r²SCAN+rVV10 gives HfSe<sub>3</sub>(001) with a ZrSe<sub>3</sub>(001) overlayer a work of separation per unit area of 0.347 J/m2, a shortest interatomic distance across the interface of 3.83 Å and an interfacial dipole of 0.0114 eV.
r²SCAN+rVV10 with HSE06 band edges gives the CaO(100)/GaAs(110) interface a band offset VBM(CaO) − VBM(GaAs) of -1.77 eV and a band offset CBM(CaO) − CBM(GaAs) of 2.24 eV.
r²SCAN+rVV10 predicts that Ni(001) on La-ended La2SiO5(010) (X1 oxyorthosilicate structure) has an interlayer distance at the interface of 1.69 Å.
r²SCAN+rVV10 with HSE06 band edges predicts that the ZnSe(110)/PbZrO<sub>3</sub>(001) interface has a band offset VBM(ZnSe) − VBM(PbZrO<sub>3</sub>) of 1.32 eV and a band offset CBM(ZnSe) − CBM(PbZrO<sub>3</sub>) of 0.132 eV.
r²SCAN predicts that a Sb contact to Cd<sub>2</sub>SeTe(001) has an interface energy per unit area of 0.661 J/m2.
r²SCAN+rVV10 with HSE06 band edges predicts that Fm-3m ScN(100) on Pn-3m SiC2N4(100), fit 2 has a band offset VBM(ScN) − VBM(SiC<sub>2</sub>N<sub>4</sub>) of 1.11 eV and a band offset CBM(ScN) − CBM(SiC<sub>2</sub>N<sub>4</sub>) of -3.53 eV.
r²SCAN+rVV10 predicts that HfPdSn(110) with a Ru(10-10) overlayer has a shortest interatomic distance across the interface of 2.47 Å and an interfacial dipole of 0.435 eV.
r²SCAN+rVV10 gives ScZr<sub>8</sub>Bi [Cmmm] a calculated band gap E<sub>g</sub> of 0.00 eV.